Relaxed structures from a DFT study of an adlayer of OH on Ir(100)

They can include metastable forms and reference structures, such as a clean host or a free molecule. Learned potentials proposed many of the starting structures, and made any amorphous part.

A slab (H18Ir80O18), relaxed in rev-vdW-DF2 with the first 48 atoms held:
116
Lattice="10.9144 0 0 0 10.9144 0 0 0 22.5" pbc="T T F"
Ir 0 0 6
Ir 2.729 0 6
Ir 5.457 0 6
Ir 8.186 0 6
Ir 0 2.729 6
Ir 2.729 2.729 6
Ir 5.457 2.729 6
Ir 8.186 2.729 6
Ir 0 5.457 6
Ir 2.729 5.457 6
Ir 5.457 5.457 6
Ir 8.186 5.457 6
Ir 0 8.186 6
Ir 2.729 8.186 6
Ir 5.457 8.186 6
Ir 8.186 8.186 6
Ir 1.364 1.364 7.929
Ir 4.093 1.364 7.929
Ir 6.822 1.364 7.929
Ir 9.55 1.364 7.929
Ir 1.364 4.093 7.929
Ir 4.093 4.093 7.929
Ir 6.822 4.093 7.929
Ir 9.55 4.093 7.929
Ir 1.364 6.822 7.929
Ir 4.093 6.822 7.929
Ir 6.822 6.822 7.929
Ir 9.55 6.822 7.929
Ir 1.364 9.55 7.929
Ir 4.093 9.55 7.929
Ir 6.822 9.55 7.929
Ir 9.55 9.55 7.929
Ir 0 0 9.859
Ir 2.729 0 9.859
Ir 5.457 0 9.859
Ir 8.186 0 9.859
Ir 0 2.729 9.859
Ir 2.729 2.729 9.859
Ir 5.457 2.729 9.859
Ir 8.186 2.729 9.859
Ir 0 5.457 9.859
Ir 2.729 5.457 9.859
Ir 5.457 5.457 9.859
Ir 8.186 5.457 9.859
Ir 0 8.186 9.859
Ir 2.729 8.186 9.859
Ir 5.457 8.186 9.859
Ir 8.186 8.186 9.859
Ir 1.361 1.36 11.803
Ir 4.103 1.354 11.809
Ir 6.859 1.373 11.824
Ir 9.574 1.37 11.844
Ir 1.37 4.113 11.782
Ir 4.081 4.117 11.799
Ir 6.78 4.086 11.849
Ir 9.504 4.077 11.824
Ir 1.365 6.838 11.821
Ir 4.099 6.817 11.819
Ir 6.784 6.809 11.799
Ir 9.517 6.807 11.808
Ir 4.087 9.548 11.799
Ir 6.847 9.545 11.798
Ir 9.581 9.538 11.827
Ir 1.339 9.553 11.845
Ir 2.717 5.452 13.648
Ir 10.906 5.462 13.605
Ir 2.739 10.895 13.64
Ir 5.506 10.913 13.641
Ir 8.22 10.877 13.65
Ir 5.493 2.62 13.718
Ir 2.775 2.7 13.683
Ir 0.069 2.828 13.668
Ir 8.139 5.435 13.658
Ir 8.155 8.127 13.718
Ir 2.736 8.185 13.711
Ir 5.453 8.25 13.704
Ir 0.059 0.216 13.824
Ir 5.401 5.57 13.827
Ir 10.853 8.105 13.822
Ir 8.137 2.646 13.867
O 5.721 4.023 15.118
O 10.752 9.635 15.13
O 4.063 2.291 15.215
O 9.661 3.054 15.221
O 1.481 3.015 15.251
O 9.44 7.669 15.278
O 1.424 7.784 15.257
O 6.807 8.317 15.264
O 4.067 8.471 15.283
H 3.862 1.35 15.517
H 9.805 3.998 15.539
H 6.642 4.178 15.488
H 9.822 9.82 15.545
H 1.784 3.929 15.596
O 2.565 5.29 15.628
O 10.732 5.425 15.609
H 9.578 6.709 15.551
H 6.866 9.252 15.619
H 3.991 9.406 15.624
O 8.392 10.48 15.611
O 5.58 10.82 15.617
O 2.817 10.876 15.62
O 7.444 2.067 15.747
O 7.953 5.323 15.655
O 0.33 0.807 15.762
O 5.122 6.139 15.765
H 1.336 8.602 15.806
H 1.88 0.223 15.914
H 6.111 0.68 15.926
H 0.606 1.75 15.851
H 4.816 7.071 15.86
H 8.261 0.467 16.009
H 3.492 5.426 15.984
H 0.709 5.655 15.973
H 7.3 5.998 15.959
H 8.062 2.536 16.345
